DFT results

* CdMgO8W2 in P2, ε_[001] = +1.2%, uniaxial: GGA-PBE computed min. direct gap 3.113 eV
* C15 CeMg2: GGA-PBEsol E_f 0.09 eV atom⁻¹
* C2SiTaTi2 in P6_3mc: PET-MAD-S 1.6 (machine-learned potential) (remark: without LO-TO splitting) highest-frequency Γ mode without LO–TO splitting 629 cm⁻¹
* PbCd4S4Se in I-4m2, +1.5% biaxial strain in the (100) plane: SevenNet-l3i5+D3(BJ) (machine-learned potential) total energy per atom referenced to zero strain 2.391 meV per atom, mean biaxial stress (tension positive) 0.932 GPa
* InScB2S6 in R-3: GGA-PBEsol volume 19.0 Å3/atom
* Y3Sc2In3N8 in Pm: GGA-PBE distance from scandium to the closest atom in its first coordination shell 2.089 Å, maximum first-shell Sc–neighbour separation r_max 2.200 Å
* CdS4Sc2 in I-4: PET-OMAD-S+D3(BJ) (machine-learned potential) volume 24.2 Å3/atom
* CN4Ti5 in C2/m: DFT-LDA volume 9.2 Å3/atom
* AsClMg2 in P3m1, (0001) biaxial strain, ε∥ = +2.4%, ε⊥ = 0: MACE-MPA-0+D3(BJ) (machine-learned potential) total energy per atom referenced to zero strain 9.462 meV per atom, mean biaxial stress (tension positive) 2.627 GPa
* CoLa2Ni in R3m: GGA-PBE cell length a 4.033 Å, c-axis length 22.11 Å, density 6.327 g/cm3, average nearest-neighbor distance ⟨dNN⟩ 2.664 Å, distance from nickel to the closest atom in its first coordination shell 2.328 Å, maximum first-shell Ni–neighbour separation r_max 2.328 Å
* Co2IrNi in P3m1: GGA-PBEsol volume 11.7 Å3/atom
* Hg6S2SeTe3 in Cm, +2% biaxial strain in the (001) plane: DFT-LDA volume 30.0 Å3/atom
* MgCdSe2 in R3m, +0.5% biaxial strain in the (10-10) plane: PET-MAD-S 1.6 (machine-learned potential) volume 27.7 Å3/atom
* Br6CrNi, two-dimensional crystal: HSE maximum site-projected spin moment 3.039 μ_B
* B2 CaCd in Pm-3m: r²SCAN E_f -0.37 eV atom⁻¹
* OTi3 in P312, (0001) in-plane biaxial strain of -1%: GGA-PBEsol strain perpendicular to the (0001) plane 0.584 %
* ScAlO3 in C2/m, -2% uniaxial strain along [010]: GGA-PBE maximum first-shell O–neighbour separation r_max 2.313 Å, strain averaged over the two transverse directions 0.376 %
* Se4SnV, two-dimensional crystal, uniaxial strain εyy = +1%, y in-plane and ⊥ shortest lattice vector: r²SCAN (remark: doubtful) spin polarization around the Fermi energy 64.24 %, maximum site-projected spin moment 1.246 μ_B
* MnNi3 in P4/mmm, ε_[001] = -0.8%, uniaxial: GGA-PBE net magnetization 0.00 μB/atom [measured: unstrained MnNi3 (Cu3Au type, Pm-3m): saturation moment per atom 1.1 μB (0 K, ordered state)]
* InGaSb2 in P3m1: HSEsol computed bandgap energy 0.00 eV [measured: Ga0.5In0.5Sb (alloy, F-43m): band gap 0.34 eV]
* WTe2 in R3m: rVV10 (remark: without LO-TO splitting) highest-frequency Γ mode without LO–TO splitting 226 cm⁻¹
* Ge4NbSi4VW2 in Pmmm: GGA-PBE computed bandgap energy 0.00 eV
* Al4NP2Sb in Pmm2: GGA-PBEsol E_f -0.49 eV atom⁻¹
* BiSb5Te9, two-dimensional crystal, uniaxial strain εyy = -2%, y in-plane and ⊥ shortest lattice vector: GGA-PBE ionisation energy 5.01 eV
* HfSe2 in P42/nmc: GGA-PBEsol volume 22.9 Å3/atom
* Ru, (0001) in-plane biaxial strain of +1%: DFT-LDA min. optical phonon freq. at Γ (imag. as negative) 208.1 cm⁻¹
* Cl2Mn, two-dimensional crystal: rVV10 (remark: not the ground state) ionisation energy 6.45 eV
* ZnMnTe2 in Pmmm: GGA-PBE density of states N(E) averaged over approximately EF ± 0.4 eV 0.289 states/eV per atom, maximum site-projected spin moment 4.000 μ_B
* 1T-PtSe2: LDA (VWN) density of states N(E) averaged over approximately EF ± 0.2 eV 0.249 states/eV per atom, average electron speed at the Fermi level 4.647 10⁵ m/s
* B2C2HgLi in P-3m1: vdW-DF-cx density of states N(E) averaged over approximately EF ± 0.2 eV 0.234 states/eV per atom
* Mo2Nb in P-3m1, (0001) in-plane biaxial strain of +2.4%: r²SCAN (remark: without LO-TO splitting) highest-frequency Γ mode without LO–TO splitting 222 cm⁻¹
* Se8Sn3Ti in P-3m1, ε_[1-100] = +1%, uniaxial: PBE+D3(BJ) strain averaged over the two transverse directions -0.324 %